Crystal, Symmetry, Case, Method, Remark, Result
MoSi2V, Cmmm, -, DFT-PBE, -, average volume per atom 13.8 Å³ per atom
K2NaAsCl6, Fm-3m, at 1 GPa, DFT-PBE, -, hole conductivity effective mass (directional harmonic mean) 2.277 m0
VN (vanadium nitride), Fm-3m, -, DFT-PBE, without LO-TO splitting, ω_max(Γ) 362 1/cm
HfNb3O8, Immm, -, MACE-MPA-0 (machine-learned potential), -, average volume per atom 12.4 Å³ per atom
S8Ti2VW, Cmm2, "biaxial ε∥ = +1.2%, (001) plane", DFT-PBEsol, -, calculated Eg 0.00 eV
HfTi2NiSi4, Pm, -1.5% uniaxial strain along [001], PET-OMat-S (machine-learned potential), -, average volume per atom 14.8 Å³ per atom
CrMoSi2, P2_1, "biaxial ε∥ = -0.8%, (100) plane", TPSS, -, calculated Eg 0.00 eV
O12Sr4Ti3Zr, Pmmm, "biaxial ε∥ = +0.5%, (010) plane", PET-MAD-S 1.6 (machine-learned potential), -, strain energy 0.727 meV/atom; avg. in-plane stress (+ = tension) 1.776 GPa